First-principles data

The band of the rock of CH3 bonded to Si (mixed with the twist of SiH2 bonded to C and Ge; the higher in wavenumber of 2 such; one mode per cell) at the reacting site after the step SiH3CH3(g) → SiH2CH3* + H* (at neighbouring atoms of two dimers in one row (bare Si and bare Ge)) on clean 2×1-reconstructed Si(001) surface (computational cell 2.4 nm² in area) was studied in r2SCAN+rVV10 (remark: not checked against measurements; this method's intensities are noisy on Si and Ge, and weak ones by twofold or more; the product may have lower forms), where its IR intensity per cell with the field normal to the surface equals 0.1 km/mol.
The band of the twist of NH2 bonded to two Hf (mixed with the wag of NH2 bonded to two Hf; 4 modes per cell) on aminated monoclinic HfO2(001), with 3.8 bridging NH2 and 3.8 bridging OH per nm² (computational cell 1.1 nm² in area) was studied in r2SCAN+rVV10 (remark: not checked against measurements), where its IR intensity per cell with the field normal to the surface equals 6.2 km/mol.
Within DFT (PBEsol), the band of the rock of CH3 bonded to C (mixed with the C-C stretch of CH3 bonded to C; the 3rd highest in wavenumber of 4 such; 6 modes per cell) at the reacting site after the step O-H* + Mo(NtBu)2(NMe2)2 → O-Mo(NtBu)2(NMe2)* + HNMe2 on α-cristobalite SiO2(101) slab bearing 4.9 single silanols (≡Si-OH) per square nanometer of surface (computational cell 1.6 nm² in area) (remark: not checked against measurements; the product may have lower forms; rough, from few k-points) is found to have an IR band intensity per simulation cell (sum over both field directions parallel to the surface) of 7.2 km/mol.
Within rev-vdW-DF2, the band of the bend of OH bonded to three Zn (the lower in wavenumber of 2 such; one mode per cell) at the reacting site after the step O-H* + SiMe3(NMe2) → O-SiMe3* + HNMe2 on hydroxylated wurtzite ZnO(0001), with 5.6 bridging OH per nm² (1.1 nm² cell) (remark: not checked against measurements; the slab has an unscreened polarization field; the product may have lower forms) is found to have an IR intensity per cell with the field normal to the surface of 2.8 km/mol.
Within DFT (PBEsol), the band of the torsion of NH2 bonded to Mo (one mode per cell) at the reacting site after the step N-MoCl4* + NH3 → N-MoCl3(NH2)* + HCl (earlier: MoCl5 binds at N-H and loses Cl as HCl; one surface proton had also moved) on β-Si3N4(0001) surface terminated with 6.0 NH2 and 6.0 NH per nm² (computational cell 1.5 nm² in area) (remark: not checked against measurements; the product may have lower forms; less sure, as it couples to atoms that were held) is found to have an IR intensity per cell with the field normal to the surface of 13 km/mol.
Within rev-vdW-DF2, the band of the in-plane vibration of H bonded to three Mo (the lower in wavenumber of 2 such; one mode per cell) at the reacting site before the step Br* + H* → HBr (earlier: HBr dissociates at a bond to H) on adsorbate-free Mo(110) (computational cell 1.1 nm² in area) (remark: not checked against measurements) is found to have an IR intensity per cell with the field normal to the surface of 0.0 km/mol.
The band of the Si-H stretch of SiH bonded to three C (5 modes per cell) at the reacting site before the step Si-H* + HfCl4 → Si-HfCl3* + HCl on 4H-SiC(0001), with one H on each top Si atom (1.0 nm² cell) was studied in rev-vdW-DF2 (remark: not checked against measurements), where its IR intensity per cell with the field normal to the surface equals 74 km/mol.
Within r2SCAN+rVV10, the band of the symmetric C-H stretch of CH3 bonded to Si (3 modes per cell) at the reacting site after the step N-H* + SiMe3(NMe2) → N-SiMe3* + HNMe2 on (10-10) surface of AlN with one NH2 group bonded to each outermost aluminum and one hydrogen atom to each outermost nitrogen (computational cell 0.9 nm² in area) (remark: not checked against measurements; the product may have lower forms) is found to have an IR intensity per cell with the field normal to the surface of 4.2 km/mol.
Within r2SCAN+rVV10, the band of the wag of CH2 bonded to C and N (mixed with the umbrella of CH3 bonded to C; 3 modes per cell) at the reacting site after the step Ge-H* + Hf(NEtMe)4 → Ge-Hf(NEtMe)3* + HNEtMe on dimerized Ge(100) slab (2×1 reconstruction, one terminal H per dimer atom) (computational cell 1.3 nm² in area) (remark: not checked against measurements; this method's intensities are noisy on Si and Ge, and weak ones by twofold or more; the product may have lower forms) is found to have an IR intensity per cell with the field normal to the surface of 20 km/mol.
Within r2SCAN+rVV10, the band of the in-plane vibration of H bonded to three Ru (the higher in wavenumber of 2 such; one mode per cell) at the reacting site before the step NMe2* + H* → HNMe2 (earlier: HNMe2 dissociates at a bond to H) on bare Ru(0001) (1.0 nm² cell) (remark: not checked against measurements) is found to have an IR intensity per cell with the field normal to the surface of 0.1 km/mol.
Within DFT (PBEsol), the band of the bend of OH bonded to two Zr (the higher in wavenumber of 2 such; 5 modes per cell) at the reacting site before the step O-H* + HfCl4 → O-HfCl3* + HCl on hydroxylated m-ZrO2(-111) with 4.5 bridging OH/nm² (computational cell 1.3 nm² in area) (remark: not checked against measurements) is found to have an IR intensity per cell with the field normal to the surface of 59 km/mol.